Relaxed structures from a DFT study of these cases:
- the reaction Ga(Me2amd)* + F* + H(Me2amd)(g) → Ga(Me2amd)2* + HF(g) (Me2amd = N,N'-dimethylacetamidinate) at a top Ga atom (originally bonded to 3 N and 3 F) on GaN(0001), with three F for every four top Ga atoms
- a top Ga atom (originally bonded to 3 N and 3 F) carrying 1 Me2amd (the surface has 1 F fewer; Me2amd = N,N'-dimethylacetamidinate) on GaN(0001), with three F for every four top Ga atoms
- a top Ga atom (originally bonded to 3 N and 3 F) carrying 2 Me2amd (the surface has 2 F fewer; Me2amd = N,N'-dimethylacetamidinate) on GaN(0001), with three F for every four top Ga atoms

They can include metastable forms and reference structures, such as a clean host or a free molecule. Learned potentials proposed many of the starting structures, and made any amorphous part.

A slab (C8F10Ga64H30N68), relaxed in r2SCAN+rVV10 with the first 76 atoms held:
180
Lattice="12.7081 0 0 -6.3541 11.0056 0 0 0 30" pbc="T T F"
H 1.577 0.924 6
H 4.777 0.924 6
H 7.931 0.924 6
H 11.131 0.924 6
H 0 3.655 6
H 6.354 3.655 6
H -1.6 6.427 6
H 1.6 6.427 6
H 4.754 6.427 6
H 7.954 6.427 6
H -3.177 9.158 6
H 3.177 9.158 6
N 1.592 0.915 7.02
N 4.763 0.915 7.02
N 7.946 0.915 7.02
N 11.117 0.915 7.02
N 0 3.672 7.02
N 3.177 3.668 6.953
N 6.354 3.672 7.02
N 9.531 3.668 6.953
N -1.585 6.418 7.02
N 1.586 6.418 7.02
N 4.769 6.418 7.02
N 7.94 6.418 7.02
N -3.177 9.175 7.02
N 0 9.171 6.953
N 3.177 9.175 7.02
N 6.354 9.171 6.953
Ga 0 1.834 7.64
Ga 6.354 1.834 7.64
Ga 3.177 1.913 7.603
Ga 9.531 1.913 7.603
Ga -1.657 4.546 7.603
Ga 1.657 4.546 7.603
Ga 4.697 4.546 7.603
Ga 8.011 4.546 7.603
Ga -3.177 7.337 7.64
Ga 3.177 7.337 7.64
Ga 0 7.416 7.603
Ga 6.354 7.416 7.603
Ga -4.834 10.049 7.603
Ga -1.52 10.049 7.603
Ga 1.52 10.049 7.603
Ga 4.834 10.049 7.603
N 0 1.834 9.559
N 3.177 1.834 9.559
N 6.354 1.834 9.559
N 9.531 1.834 9.559
N -1.589 4.586 9.559
N 1.589 4.586 9.559
N 4.766 4.586 9.559
N 7.943 4.586 9.559
N -3.177 7.337 9.559
N 0 7.337 9.559
N 3.177 7.337 9.559
N 6.354 7.337 9.559
N -4.766 10.088 9.559
N -1.589 10.088 9.559
N 1.589 10.088 9.559
N 4.766 10.088 9.559
Ga 1.589 0.917 10.197
Ga 4.766 0.917 10.197
Ga 7.943 0.917 10.197
Ga 11.12 0.917 10.197
Ga 0 3.668 10.197
Ga 3.177 3.668 10.197
Ga 6.354 3.668 10.197
Ga 9.531 3.668 10.197
Ga -1.589 6.42 10.197
Ga 1.588 6.42 10.197
Ga 4.765 6.42 10.197
Ga 7.943 6.42 10.197
Ga -3.177 9.171 10.197
Ga 0 9.171 10.197
Ga 3.177 9.171 10.197
Ga 6.354 9.171 10.197
N 1.585 0.918 12.142
N 4.767 0.923 12.15
N 7.932 0.925 12.133
N 11.115 0.92 12.122
N 6.352 3.645 12.143
N 0.006 3.685 12.134
N 3.175 3.665 12.145
N -1.594 6.423 12.139
N 1.591 6.423 12.126
N 4.772 6.418 12.143
N 7.943 6.416 12.141
N 0.007 9.164 12.139
N 3.186 9.174 12.125
N 6.357 9.165 12.131
N 9.534 3.677 12.156
N -3.188 9.171 12.157
Ga 9.525 1.813 12.748
Ga -1.574 10.093 12.742
Ga -0.014 1.844 12.761
Ga 3.173 1.838 12.798
Ga 6.359 1.817 12.846
Ga -1.571 4.596 12.768
Ga 1.6 4.607 12.808
Ga 4.767 4.572 12.774
Ga 7.92 4.582 12.762
Ga -3.181 7.322 12.769
Ga 0.014 7.323 12.762
Ga 3.164 7.369 12.838
Ga 6.356 7.351 12.77
Ga -4.804 10.096 12.786
Ga 1.631 10.093 12.83
Ga 4.756 10.076 12.851
N 3.162 1.832 14.748
N 9.522 1.839 14.718
N -0.004 1.89 14.679
N 1.578 4.598 14.742
N 4.798 4.551 14.737
N 7.936 4.578 14.726
N 3.173 7.242 14.713
N -3.193 7.324 14.733
N -0.004 7.318 14.723
N 6.369 7.335 14.749
N -1.592 10.062 14.733
N 1.516 10.163 14.707
N 4.912 10.171 14.698
N 6.33 1.83 14.802
N -1.59 4.616 14.758
N -4.76 10.091 14.779
Ga 9.531 3.665 15.092
Ga 4.737 6.418 15.073
Ga -3.181 9.164 15.112
Ga 0.069 9.164 15.078
Ga 11.126 0.902 15.251
Ga 1.547 0.952 15.286
Ga 0.023 3.684 15.347
Ga 4.744 0.911 15.404
Ga 7.947 0.871 15.407
Ga 6.353 3.645 15.428
Ga 3.165 3.688 15.37
Ga -1.58 6.448 15.398
Ga 7.93 6.398 15.378
Ga 1.638 6.452 15.4
Ga 6.283 9.176 15.42
H 4.011 8.816 16.729
F 4.416 0.517 17.105
F 1.175 1.048 17.127
F 11.199 1.258 17.079
F -0.054 3.589 17.121
F 3.231 3.696 17.129
F 7.96 6.367 17.141
F -1.678 6.65 17.149
F 8.135 0.959 17.169
F 6.475 3.763 17.175
F 1.514 6.547 17.165
N 6.467 9.298 17.342
H -4.374 8.408 17.592
C 4.065 9.244 17.731
H -4.309 10.204 17.695
H 3.322 10.042 17.798
C -4.893 9.312 17.925
C 5.435 9.736 18.068
H 3.777 8.463 18.442
Ga -0.153 1.367 18.543
H -2.149 4.355 18.471
H 9.603 2.9 18.845
H -4.969 9.25 19.011
N 5.632 10.58 19.088
C 10.383 3.566 19.215
H 3.029 1.978 19.384
N -1.133 2.789 19.469
H 2.734 3.697 19.506
H 0.435 5.332 19.499
H 10.009 0.215 19.633
N 1.031 2.464 19.626
C 2.426 2.726 19.897
C 0.032 3.312 19.856
H 10.001 4.042 20.123
C 4.535 10.727 20.058
C 0.209 4.694 20.362
H 4.239 9.75 20.443
H -0.698 5.067 20.832
H 11.247 0.325 20.89
H 2.646 2.672 20.969
H 1.045 4.758 21.057

A slab (C8F10Ga64H30N68), relaxed in r2SCAN+rVV10 with the first 76 atoms held:
180
Lattice="12.7081 0 0 -6.3541 11.0056 0 0 0 30" pbc="T T F"
H 1.577 0.924 6
H 4.777 0.924 6
H 7.931 0.924 6
H 11.131 0.924 6
H 0 3.655 6
H 6.354 3.655 6
H -1.6 6.427 6
H 1.6 6.427 6
H 4.754 6.427 6
H 7.954 6.427 6
H -3.177 9.158 6
H 3.177 9.158 6
N 1.592 0.915 7.02
N 4.763 0.915 7.02
N 7.946 0.915 7.02
N 11.117 0.915 7.02
N 0 3.672 7.02
N 3.177 3.668 6.953
N 6.354 3.672 7.02
N 9.531 3.668 6.953
N -1.585 6.418 7.02
N 1.586 6.418 7.02
N 4.769 6.418 7.02
N 7.94 6.418 7.02
N -3.177 9.175 7.02
N 0 9.171 6.953
N 3.177 9.175 7.02
N 6.354 9.171 6.953
Ga 0 1.834 7.64
Ga 6.354 1.834 7.64
Ga 3.177 1.913 7.603
Ga 9.531 1.913 7.603
Ga -1.657 4.546 7.603
Ga 1.657 4.546 7.603
Ga 4.697 4.546 7.603
Ga 8.011 4.546 7.603
Ga -3.177 7.337 7.64
Ga 3.177 7.337 7.64
Ga 0 7.416 7.603
Ga 6.354 7.416 7.603
Ga -4.834 10.049 7.603
Ga -1.52 10.049 7.603
Ga 1.52 10.049 7.603
Ga 4.834 10.049 7.603
N 0 1.834 9.559
N 3.177 1.834 9.559
N 6.354 1.834 9.559
N 9.531 1.834 9.559
N -1.589 4.586 9.559
N 1.589 4.586 9.559
N 4.766 4.586 9.559
N 7.943 4.586 9.559
N -3.177 7.337 9.559
N 0 7.337 9.559
N 3.177 7.337 9.559
N 6.354 7.337 9.559
N -4.766 10.088 9.559
N -1.589 10.088 9.559
N 1.589 10.088 9.559
N 4.766 10.088 9.559
Ga 1.589 0.917 10.197
Ga 4.766 0.917 10.197
Ga 7.943 0.917 10.197
Ga 11.12 0.917 10.197
Ga 0 3.668 10.197
Ga 3.177 3.668 10.197
Ga 6.354 3.668 10.197
Ga 9.531 3.668 10.197
Ga -1.589 6.42 10.197
Ga 1.588 6.42 10.197
Ga 4.765 6.42 10.197
Ga 7.943 6.42 10.197
Ga -3.177 9.171 10.197
Ga 0 9.171 10.197
Ga 3.177 9.171 10.197
Ga 6.354 9.171 10.197
N 1.591 0.917 12.144
N 7.928 0.921 12.128
N 11.117 0.915 12.119
N 6.355 3.649 12.141
N -0.001 3.672 12.124
N 3.176 3.664 12.138
N -1.595 6.421 12.14
N 1.591 6.429 12.144
N 7.947 6.418 12.148
N 0.003 9.167 12.126
N 3.178 9.181 12.13
N 6.359 9.165 12.133
N 4.767 0.925 12.151
N 9.529 3.674 12.15
N 4.772 6.424 12.151
N -3.179 9.169 12.16
Ga 9.52 1.805 12.738
Ga -0.014 1.83 12.757
Ga 3.18 1.836 12.803
Ga 6.362 1.814 12.847
Ga -1.577 4.591 12.757
Ga 1.59 4.583 12.754
Ga 4.771 4.57 12.762
Ga 7.921 4.582 12.765
Ga -3.175 7.328 12.783
Ga -0.008 7.356 12.765
Ga 3.181 7.389 12.823
Ga 6.365 7.355 12.777
Ga -4.791 10.09 12.786
Ga -1.555 10.094 12.779
Ga 1.601 10.087 12.866
Ga 4.754 10.075 12.852
N 9.528 1.829 14.698
N 0 1.873 14.674
N 4.796 4.546 14.713
N -1.594 4.594 14.728
N 1.558 4.57 14.706
N 7.94 4.58 14.736
N -0.012 7.32 14.728
N 3.191 7.253 14.748
N -1.581 10.079 14.733
N 1.483 10.152 14.711
N 4.913 10.156 14.703
N 6.336 1.837 14.801
N 3.159 1.861 14.761
N -3.174 7.327 14.762
N 6.372 7.331 14.761
N -4.75 10.088 14.78
Ga 9.53 3.648 15.082
Ga 1.606 6.426 15.083
Ga 4.759 6.395 15.086
Ga -3.151 9.18 15.125
Ga 11.121 0.892 15.242
Ga 1.557 0.948 15.283
Ga -0.007 3.661 15.333
Ga 7.955 0.85 15.401
Ga 4.753 0.904 15.401
Ga 6.356 3.641 15.422
Ga 3.172 3.701 15.37
Ga -1.573 6.424 15.406
Ga 7.943 6.399 15.393
Ga 0.078 9.183 15.388
Ga 6.3 9.181 15.424
H 4.029 8.852 16.744
F 4.328 0.706 17.113
F 1.202 1.074 17.128
F 8.186 1.122 17.142
F 11.219 1.29 17.064
F 0.02 3.593 17.113
F 3.122 4.142 17.086
F -0.152 8.963 17.129
F 6.339 3.874 17.163
F -1.61 6.25 17.159
F 7.964 6.391 17.156
N 6.489 9.324 17.345
H -4.368 8.413 17.631
H -4.267 10.211 17.644
C 4.091 9.262 17.753
H 3.335 10.044 17.846
C -4.867 9.343 17.921
C 5.462 9.768 18.074
Ga -0.134 1.411 18.52
H 3.835 8.467 18.462
H -2.217 4.383 18.619
H 9.588 2.878 18.907
H -4.937 9.345 19.009
N 5.66 10.623 19.082
C 10.355 3.541 19.31
H 3.037 2.038 19.38
N -1.133 2.787 19.485
H 2.727 3.756 19.505
N 1.037 2.501 19.633
H 10.042 0.252 19.654
H 0.066 5.398 19.752
C 2.43 2.781 19.896
C 0.016 3.306 19.915
C 4.573 10.763 20.065
H 9.979 3.937 20.259
H 4.282 9.783 20.447
C 0.13 4.645 20.544
H 11.294 0.355 20.897
H 2.662 2.729 20.965
H 1.075 4.766 21.068
H -0.699 4.825 21.227

A slab (C8F10Ga64H30N68), relaxed in r2SCAN+rVV10 with the first 76 atoms held:
180
Lattice="12.7081 0 0 -6.3541 11.0056 0 0 0 30" pbc="T T F"
H 1.577 0.924 6
H 4.777 0.924 6
H 7.931 0.924 6
H 11.131 0.924 6
H 0 3.655 6
H 6.354 3.655 6
H -1.6 6.427 6
H 1.6 6.427 6
H 4.754 6.427 6
H 7.954 6.427 6
H -3.177 9.158 6
H 3.177 9.158 6
N 1.592 0.915 7.02
N 4.763 0.915 7.02
N 7.946 0.915 7.02
N 11.117 0.915 7.02
N 0 3.672 7.02
N 3.177 3.668 6.953
N 6.354 3.672 7.02
N 9.531 3.668 6.953
N -1.585 6.418 7.02
N 1.586 6.418 7.02
N 4.769 6.418 7.02
N 7.94 6.418 7.02
N -3.177 9.175 7.02
N 0 9.171 6.953
N 3.177 9.175 7.02
N 6.354 9.171 6.953
Ga 0 1.834 7.64
Ga 6.354 1.834 7.64
Ga 3.177 1.913 7.603
Ga 9.531 1.913 7.603
Ga -1.657 4.546 7.603
Ga 1.657 4.546 7.603
Ga 4.697 4.546 7.603
Ga 8.011 4.546 7.603
Ga -3.177 7.337 7.64
Ga 3.177 7.337 7.64
Ga 0 7.416 7.603
Ga 6.354 7.416 7.603
Ga -4.834 10.049 7.603
Ga -1.52 10.049 7.603
Ga 1.52 10.049 7.603
Ga 4.834 10.049 7.603
N 0 1.834 9.559
N 3.177 1.834 9.559
N 6.354 1.834 9.559
N 9.531 1.834 9.559
N -1.589 4.586 9.559
N 1.589 4.586 9.559
N 4.766 4.586 9.559
N 7.943 4.586 9.559
N -3.177 7.337 9.559
N 0 7.337 9.559
N 3.177 7.337 9.559
N 6.354 7.337 9.559
N -4.766 10.088 9.559
N -1.589 10.088 9.559
N 1.589 10.088 9.559
N 4.766 10.088 9.559
Ga 1.589 0.917 10.197
Ga 4.766 0.917 10.197
Ga 7.943 0.917 10.197
Ga 11.12 0.917 10.197
Ga 0 3.668 10.197
Ga 3.177 3.668 10.197
Ga 6.354 3.668 10.197
Ga 9.531 3.668 10.197
Ga -1.589 6.42 10.197
Ga 1.588 6.42 10.197
Ga 4.765 6.42 10.197
Ga 7.943 6.42 10.197
Ga -3.177 9.171 10.197
Ga 0 9.171 10.197
Ga 3.177 9.171 10.197
Ga 6.354 9.171 10.197
N 4.759 0.926 12.139
N 11.119 0.917 12.126
N -0.009 3.685 12.144
N 3.168 3.668 12.147
N 6.351 3.657 12.135
N -1.595 6.415 12.131
N 1.593 6.419 12.125
N 4.763 6.423 12.148
N 7.923 6.401 12.124
N -3.181 9.17 12.13
N 0.012 9.176 12.138
N 3.194 9.17 12.138
N 6.371 9.166 12.139
N 1.588 0.905 12.155
N 7.942 0.923 12.155
N 9.544 3.686 12.153
Ga -3.2 7.323 12.714
Ga 0.009 7.325 12.729
Ga -1.59 10.092 12.738
Ga -0.01 1.843 12.765
Ga 3.169 1.842 12.798
Ga 6.34 1.836 12.785
Ga 9.551 1.847 12.752
Ga -1.583 4.6 12.828
Ga 1.585 4.599 12.812
Ga 4.762 4.577 12.771
Ga 7.937 4.572 12.788
Ga 6.355 7.349 12.771
Ga -4.771 10.071 12.822
Ga 1.635 10.068 12.824
Ga 3.158 7.362 12.851
Ga 4.776 10.074 12.863
N -3.245 7.294 14.62
N 0.002 1.888 14.686
N 9.539 1.862 14.729
N 4.786 4.555 14.733
N 7.935 4.556 14.72
N 3.148 7.24 14.74
N -0.002 7.339 14.674
N -1.6 10.085 14.69
N 4.947 10.166 14.715
N 3.171 1.84 14.756
N 6.325 1.847 14.761
N 1.563 4.584 14.751
N -1.589 4.659 14.839
N 6.352 7.335 14.758
N -4.683 10.046 14.817
N 1.531 10.128 14.757
Ga 7.945 0.911 15.077
Ga 4.724 6.424 15.077
Ga 0.016 9.172 15.103
Ga 1.561 0.921 15.257
Ga 11.138 0.901 15.261
Ga 7.92 6.375 15.324
Ga -1.618 6.55 15.291
Ga -3.09 9.074 15.282
Ga 4.745 0.904 15.373
Ga 0.008 3.681 15.389
Ga 3.159 3.692 15.379
Ga 6.358 3.671 15.408
Ga 9.521 3.692 15.409
Ga 1.602 6.438 15.38
Ga 6.335 9.179 15.439
F -1.876 8.051 16.632
H 4.056 8.963 16.792
F 4.656 0.566 17.115
F 1.27 1.028 17.097
F 11.216 1.228 17.103
F 3.185 3.797 17.139
F 8.111 6.418 17.085
F 1.192 6.514 17.112
F 0.027 3.384 17.175
F 6.354 3.616 17.164
F 9.508 3.576 17.165
N 6.542 9.332 17.362
H -4.332 8.392 17.649
H -4.194 10.188 17.616
C 4.169 9.259 17.838
C -4.808 9.337 17.92
C 5.538 9.803 18.111
H 3.389 9.981 18.073
Ga -0.046 1.523 18.459
H 4.001 8.371 18.456
H -4.864 9.377 19.008
H 3.24 1.816 19.09
N 5.763 10.69 19.08
H 9.837 3.103 19.515
H -1.937 4.582 19.501
N 1.308 2.344 19.608
N -0.835 2.794 19.737
H 3.095 3.461 19.663
H 10.203 0.382 19.759
C 2.733 2.444 19.82
C -2.013 3.594 19.967
C 4.725 10.829 20.108
C 0.388 3.124 20.154
H 0.776 5.171 20.455
H 4.396 9.85 20.459
H 3.018 2.106 20.823
H 11.502 0.368 20.95
H 10.497 3.723 21.037
C 0.679 4.265 21.061
H 1.615 4.113 21.596
H -0.132 4.423 21.77

A slab (C8F10Ga64H30N68), relaxed in r2SCAN+rVV10 with the first 76 atoms held:
180
Lattice="12.7081 0 0 -6.3541 11.0056 0 0 0 30" pbc="T T F"
H 1.577 0.924 6
H 4.777 0.924 6
H 7.931 0.924 6
H 11.131 0.924 6
H 0 3.655 6
H 6.354 3.655 6
H -1.6 6.427 6
H 1.6 6.427 6
H 4.754 6.427 6
H 7.954 6.427 6
H -3.177 9.158 6
H 3.177 9.158 6
N 1.592 0.915 7.02
N 4.763 0.915 7.02
N 7.946 0.915 7.02
N 11.117 0.915 7.02
N 0 3.672 7.02
N 3.177 3.668 6.953
N 6.354 3.672 7.02
N 9.531 3.668 6.953
N -1.585 6.418 7.02
N 1.586 6.418 7.02
N 4.769 6.418 7.02
N 7.94 6.418 7.02
N -3.177 9.175 7.02
N 0 9.171 6.953
N 3.177 9.175 7.02
N 6.354 9.171 6.953
Ga 0 1.834 7.64
Ga 6.354 1.834 7.64
Ga 3.177 1.913 7.603
Ga 9.531 1.913 7.603
Ga -1.657 4.546 7.603
Ga 1.657 4.546 7.603
Ga 4.697 4.546 7.603
Ga 8.011 4.546 7.603
Ga -3.177 7.337 7.64
Ga 3.177 7.337 7.64
Ga 0 7.416 7.603
Ga 6.354 7.416 7.603
Ga -4.834 10.049 7.603
Ga -1.52 10.049 7.603
Ga 1.52 10.049 7.603
Ga 4.834 10.049 7.603
N 0 1.834 9.559
N 3.177 1.834 9.559
N 6.354 1.834 9.559
N 9.531 1.834 9.559
N -1.589 4.586 9.559
N 1.589 4.586 9.559
N 4.766 4.586 9.559
N 7.943 4.586 9.559
N -3.177 7.337 9.559
N 0 7.337 9.559
N 3.177 7.337 9.559
N 6.354 7.337 9.559
N -4.766 10.088 9.559
N -1.589 10.088 9.559
N 1.589 10.088 9.559
N 4.766 10.088 9.559
Ga 1.589 0.917 10.197
Ga 4.766 0.917 10.197
Ga 7.943 0.917 10.197
Ga 11.12 0.917 10.197
Ga 0 3.668 10.197
Ga 3.177 3.668 10.197
Ga 6.354 3.668 10.197
Ga 9.531 3.668 10.197
Ga -1.589 6.42 10.197
Ga 1.588 6.42 10.197
Ga 4.765 6.42 10.197
Ga 7.943 6.42 10.197
Ga -3.177 9.171 10.197
Ga 0 9.171 10.197
Ga 3.177 9.171 10.197
Ga 6.354 9.171 10.197
N 4.764 0.929 12.145
N 7.936 0.928 12.139
N 11.12 0.92 12.127
N 6.346 3.641 12.137
N -0.004 3.685 12.147
N 3.166 3.663 12.143
N -1.591 6.424 12.129
N 1.595 6.424 12.124
N 7.925 6.404 12.121
N -3.185 9.178 12.13
N 0.013 9.176 12.132
N 3.191 9.176 12.134
N 6.373 9.16 12.146
N 1.583 0.903 12.157
N 9.544 3.681 12.165
N 4.767 6.42 12.15
Ga 7.916 4.574 12.745
Ga -3.198 7.335 12.706
Ga 0.016 7.336 12.734
Ga -1.583 10.095 12.738
Ga -0.009 1.84 12.776
Ga 3.167 1.834 12.8
Ga 6.355 1.815 12.844
Ga 9.531 1.814 12.753
Ga -1.571 4.613 12.785
Ga 1.593 4.607 12.806
Ga 4.76 4.569 12.765
Ga 6.356 7.345 12.778
Ga 3.162 7.371 12.848
Ga -4.774 10.073 12.836
Ga 1.633 10.094 12.843
Ga 4.771 10.074 12.855
N -3.246 7.312 14.603
N 9.537 1.85 14.726
N 0.006 1.897 14.702
N 4.782 4.542 14.721
N 1.568 4.601 14.739
N 7.921 4.553 14.697
N 3.164 7.239 14.735
N -0.003 7.336 14.686
N -1.591 10.079 14.685
N 1.528 10.158 14.728
N 4.958 10.176 14.702
N 3.152 1.835 14.755
N 6.328 1.83 14.808
N -1.599 4.678 14.842
N 6.367 7.309 14.783
N -4.694 10.043 14.851
Ga 9.526 3.679 15.102
Ga 4.727 6.402 15.08
Ga 0.048 9.186 15.091
Ga 1.555 0.919 15.3
Ga 11.137 0.905 15.261
Ga 7.948 6.37 15.328
Ga -1.632 6.582 15.304
Ga -3.081 9.09 15.283
Ga 4.736 0.896 15.381
Ga 7.95 0.877 15.406
Ga 6.339 3.645 15.412
Ga 0.022 3.697 15.378
Ga 3.153 3.686 15.362
Ga 1.612 6.451 15.383
Ga 6.316 9.165 15.434
F -1.907 8.047 16.646
H 3.952 8.818 16.658
F 8.455 6.245 17.035
F 4.388 0.504 17.085
F 1.147 0.976 17.144
F 11.195 1.26 17.098
F 3.201 3.782 17.124
F 6.447 3.94 17.145
F 1.261 6.541 17.128
F 8.127 1.018 17.17
F -0.049 3.607 17.154
N 6.398 9.224 17.371
H -4.466 8.305 17.702
C 3.982 9.222 17.671
H 3.25 10.03 17.736
H -4.371 10.092 17.769
C -4.984 9.22 18.004
C 5.349 9.684 18.057
H 3.663 8.431 18.358
Ga -0.168 1.282 18.564
H -2.057 4.348 18.59
H 9.658 2.929 18.968
H -5.101 9.19 19.088
N 5.527 10.524 19.085
H 3.054 1.748 19.343
C 10.473 3.556 19.33
H 2.831 3.482 19.434
H 9.905 0.224 19.544
N -1.066 2.734 19.528
N 1.085 2.319 19.633
H 0.66 5.197 19.552
C 2.498 2.532 19.855
C 0.129 3.204 19.891
C 4.394 10.706 20.006
H 10.136 4.028 20.258
C 0.38 4.571 20.408
H 4.046 9.74 20.372
H 11.089 0.289 20.856
H 2.749 2.491 20.921
H -0.508 4.996 20.871
H 1.21 4.58 21.113
